Simulation summary

Ca2Rh4ZnGa3 intermetallic (space group P-4m2); r2SCAN; Ca-site V_zz: -0.16 ×10²¹ V/m²; asymmetry parameter η of the Ca EFG tensor: 0.64; magnitude of the Ca quadrupole coupling constant: 0.154 MHz; highest ν_NQR(Ca): 0.031 MHz; Zn-site V_zz: 0.93 ×10²¹ V/m²; asymmetry parameter η of the Zn EFG tensor: 0.00
Y3NaSiS7 (space group P6_3); r2SCAN; Si-site V_zz: -0.89 ×10²¹ V/m²; asymmetry parameter η of the Si EFG tensor: 0.00
Ti4ZnAl4 intermetallic (space group I4/mmm); r2SCAN; Ti-site V_zz: 0.59 ×10²¹ V/m²; asymmetry parameter η of the Ti EFG tensor: 0.20; magnitude of the Ti quadrupole coupling constant: 3.50 MHz; highest ν_NQR(Ti): 0.747 MHz; Zn-site V_zz: 3.35 ×10²¹ V/m²; asymmetry parameter η of the Zn EFG tensor: 0.00
BaSn2F6 (barium tin fluoride) (space group C2/c); r2SCAN; Ba-site V_zz: -6.98 ×10²¹ V/m²; asymmetry parameter η of the Ba EFG tensor: 0.94; magnitude of the Ba quadrupole coupling constant: 39.9 MHz; highest ν_NQR(Ba): 22.7 MHz; Sn-site V_zz: -26.8 ×10²¹ V/m²; asymmetry parameter η of the Sn EFG tensor: 0.09
Zr4PTe4 (space group C2/m); r²SCAN+rVV10; P-site V_zz: -1.22 ×10²¹ V/m²; asymmetry parameter η of the P EFG tensor: 0.63
BaAu2As2 (barium gold arsenide) (space group C2/m); r2SCAN; Ba-site V_zz: -2.22 ×10²¹ V/m²; asymmetry parameter η of the Ba EFG tensor: 0.60; magnitude of the Ba quadrupole coupling constant: 12.7 MHz; highest ν_NQR(Ba): 6.71 MHz
InHfSe2 (indium hafnium selenide) (space group R3m); r²SCAN+rVV10; In-site V_zz: 12.3 ×10²¹ V/m²; asymmetry parameter η of the In EFG tensor: 0.00; magnitude of the In quadrupole coupling constant: 230 MHz; highest ν_NQR(In): 38.3 MHz; Hf-site V_zz: -7.01 ×10²¹ V/m²; asymmetry parameter η of the Hf EFG tensor: 0.00
Rb3LuB2O6 (space group P-3m1); r2SCAN; Lu-site V_zz: 7.22 ×10²¹ V/m²; asymmetry parameter η of the Lu EFG tensor: 0.00; magnitude of the Lu quadrupole coupling constant: 610 MHz; highest ν_NQR(Lu): 131 MHz; B-site V_zz: 2.66 ×10²¹ V/m²; asymmetry parameter η of the B EFG tensor: 0.00
Ba3SnO4 (space group Pmn21); r2SCAN; Sn-site V_zz: -30.0 ×10²¹ V/m²; asymmetry parameter η of the Sn EFG tensor: 0.96
Sc2RhAl3 intermetallic (space group P6_3/mmc); r2SCAN; Al-site V_zz: -1.59 ×10²¹ V/m²; asymmetry parameter η of the Al EFG tensor: 0.19; magnitude of the Al quadrupole coupling constant: 5.65 MHz; highest ν_NQR(Al): 1.68 MHz
C17H10AgF5N4O2 (space group P-1); r²SCAN+rVV10; Ag-site V_zz: 9.02 ×10²¹ V/m²; asymmetry parameter η of the Ag EFG tensor: 0.35
K3VS4 (potassium vanadium sulfide) (space group Pnma); r²SCAN+rVV10; V-site V_zz: -0.66 ×10²¹ V/m²; asymmetry parameter η of the V EFG tensor: 0.44; magnitude of the V quadrupole coupling constant: 0.824 MHz; highest ν_NQR(V): 0.173 MHz
Pr11Ni4In9 (space group Cmmm); r2SCAN; Ni-site V_zz: 7.11 ×10²¹ V/m²; asymmetry parameter η of the Ni EFG tensor: 0.55; magnitude of the Ni quadrupole coupling constant: 27.8 MHz; highest ν_NQR(Ni): 14.6 MHz
AlCu2GeTe4 (space group I-42m); r²SCAN+rVV10; Cu-site V_zz: -0.57 ×10²¹ V/m²; asymmetry parameter η of the Cu EFG tensor: 0.00; magnitude of the Cu quadrupole coupling constant: 3.03 MHz; highest ν_NQR(Cu): 1.52 MHz; Al-site V_zz: -0.56 ×10²¹ V/m²; asymmetry parameter η of the Al EFG tensor: 0.00
Ba3In2Si4 (barium indium silicide) (space group C2/m); r2SCAN; In-site V_zz: 8.42 ×10²¹ V/m²; asymmetry parameter η of the In EFG tensor: 0.90; magnitude of the In quadrupole coupling constant: 157 MHz; highest ν_NQR(In): 24.4 MHz
MoCa2O4F (space group C2/m); r²SCAN+U; Ca-site V_zz: 1.55 ×10²¹ V/m²; asymmetry parameter η of the Ca EFG tensor: 0.97; magnitude of the Ca quadrupole coupling constant: 1.53 MHz; highest ν_NQR(Ca): 0.295 MHz; Mo-site V_zz: -13.6 ×10²¹ V/m²; asymmetry parameter η of the Mo EFG tensor: 0.51
RuIrTe4 (ruthenium iridium telluride) (space group P2/m); r2SCAN; Ru-site V_zz: -4.89 ×10²¹ V/m²; asymmetry parameter η of the Ru EFG tensor: 0.81; magnitude of the Ru quadrupole coupling constant: 54.3 MHz; highest ν_NQR(Ru): 14.8 MHz
AgHg2InS4 (space group I-42m); r²SCAN+rVV10; Ag-site V_zz: 2.90 ×10²¹ V/m²; asymmetry parameter η of the Ag EFG tensor: 0.00; In-site V_zz: -0.125 ×10²¹ V/m²; asymmetry parameter η of the In EFG tensor: 0.00; magnitude of the In quadrupole coupling constant: 2.33 MHz; highest ν_NQR(In): 0.389 MHz
Na2MnScS4 (sodium manganese scandium sulfide) (space group P2/m); r2SCAN; Mn-site V_zz: 1.63 ×10²¹ V/m²; asymmetry parameter η of the Mn EFG tensor: 0.33; magnitude of the Mn quadrupole coupling constant: 13.0 MHz; highest ν_NQR(Mn): 3.83 MHz; Sc-site V_zz: -1.39 ×10²¹ V/m²; asymmetry parameter η of the Sc EFG tensor: 0.12
NaBC6H3F5 (space group P21); r²SCAN+rVV10; Na-site V_zz: 0.87 ×10²¹ V/m²; asymmetry parameter η of the Na EFG tensor: 0.51; magnitude of the Na quadrupole coupling constant: 2.20 MHz; highest ν_NQR(Na): 1.15 MHz; B-site V_zz: 0.22 ×10²¹ V/m²; asymmetry parameter η of the B EFG tensor: 0.65
MgKCl2F (space group P4/mmm); r2SCAN; F-site V_zz: 6.57 ×10²¹ V/m²; asymmetry parameter η of the F EFG tensor: 0.00
MgAlCrS4 (space group Imma); r2SCAN; Mg-site V_zz: 0.131 ×10²¹ V/m²; asymmetry parameter η of the Mg EFG tensor: 0.63; magnitude of the Mg quadrupole coupling constant: 0.631 MHz; highest ν_NQR(Mg): 0.177 MHz; Al-site V_zz: -0.32 ×10²¹ V/m²; asymmetry parameter η of the Al EFG tensor: 0.03
CuBa3Sb2O9 (space group C2/m); r²SCAN+U; Cu-site V_zz: 25.5 ×10²¹ V/m²; asymmetry parameter η of the Cu EFG tensor: 0.09; magnitude of the Cu quadrupole coupling constant: 136 MHz; highest ν_NQR(Cu): 67.8 MHz; Sb-site V_zz: 5.08 ×10²¹ V/m²; asymmetry parameter η of the Sb EFG tensor: 0.98
Pt5GaP (space group P4/mmm); r2SCAN; Ga-site V_zz: 0.79 ×10²¹ V/m²; asymmetry parameter η of the Ga EFG tensor: 0.00; magnitude of the Ga quadrupole coupling constant: 3.26 MHz; highest ν_NQR(Ga): 1.63 MHz; P-site V_zz: 0.96 ×10²¹ V/m²; asymmetry parameter η of the P EFG tensor: 0.00
Ni6As (space group P4/mmm); r2SCAN; As-site V_zz: 0.06 ×10²¹ V/m²; asymmetry parameter η of the As EFG tensor: 0.00; magnitude of the As quadrupole coupling constant: 0.441 MHz; highest ν_NQR(As): 0.220 MHz
Sr2Ag3Ga5 intermetallic (space group Ibam); r2SCAN; Sr-site V_zz: 2.12 ×10²¹ V/m²; asymmetry parameter η of the Sr EFG tensor: 0.23; magnitude of the Sr quadrupole coupling constant: 15.6 MHz; highest ν_NQR(Sr): 2.59 MHz
GdScBr6 (space group C2); r²SCAN+rVV10; Gd-site V_zz: 3.30 ×10²¹ V/m²; asymmetry parameter η of the Gd EFG tensor: 0.39; magnitude of the Gd quadrupole coupling constant: 101 MHz; highest ν_NQR(Gd): 51.9 MHz; Sc-site V_zz: -0.28 ×10²¹ V/m²; asymmetry parameter η of the Sc EFG tensor: 0.51
Cs6ZnFeO5 (space group Cm); r²SCAN+U+rVV10; Zn-site V_zz: 20.1 ×10²¹ V/m²; asymmetry parameter η of the Zn EFG tensor: 0.19; magnitude of the Zn quadrupole coupling constant: 59.4 MHz; highest ν_NQR(Zn): 17.7 MHz; Fe-site V_zz: 6.72 ×10²¹ V/m²; asymmetry parameter η of the Fe EFG tensor: 0.43
WTcIr2 intermetallic (space group Cmcm); r2SCAN; W-site V_zz: -10.0 ×10²¹ V/m²; asymmetry parameter η of the W EFG tensor: 0.26; Tc-site V_zz: -5.42 ×10²¹ V/m²; asymmetry parameter η of the Tc EFG tensor: 0.47; magnitude of the Tc quadrupole coupling constant: 16.9 MHz; highest ν_NQR(Tc): 2.77 MHz
Y2RhPt intermetallic (space group Amm2); r2SCAN; Rh-site V_zz: 3.76 ×10²¹ V/m²; asymmetry parameter η of the Rh EFG tensor: 0.42
ScAs3S6 (space group P2_1/m); r²SCAN+rVV10; Sc-site V_zz: 1.07 ×10²¹ V/m²; asymmetry parameter η of the Sc EFG tensor: 0.13; magnitude of the Sc quadrupole coupling constant: 5.67 MHz; highest ν_NQR(Sc): 1.21 MHz
Ti2WGe2 (titanium tungsten germanide) (space group P4/mbm); r2SCAN; Ti-site V_zz: -1.84 ×10²¹ V/m²; asymmetry parameter η of the Ti EFG tensor: 0.55; magnitude of the Ti quadrupole coupling constant: 11.0 MHz; highest ν_NQR(Ti): 2.29 MHz; W-site V_zz: 5.54 ×10²¹ V/m²; asymmetry parameter η of the W EFG tensor: 0.00